- MgNbGa2 (space group P4/mmm, tetragonal), substitutional Zn on the Mg site (ZnMg), 1 of 8 replaced: r²SCAN+rVV10 N(E) within ~0.4 eV of EF 0.471 states/eV per atom
- RuFe2Al3 (space group P4/mmm, tetragonal), neutral antisite Ru on the Al sublattice (RuAl) (8-fold site), simulation box of 24 atoms: MGGAC N(E) within ~0.4 eV of EF 0.562 states/eV per atom, spin polarisation near the Fermi level -45.23 %, total spin magnetic moment of the cell 19.7 Bohr magnetons, max. atomic spin moment ms 2.461 Bohr magnetons
- AlInGa4Te3S3 (space group Cm, monoclinic): rev-vdW-DF2 E_f -0.52 eV/atom
- CdSe (space group P42/mnm), (001) surface, 10.8 Å film: HSE06 ionization potential (IP) 6.15 eV [lab value: CdSe (P63mc): ionisation energy 6.65 eV]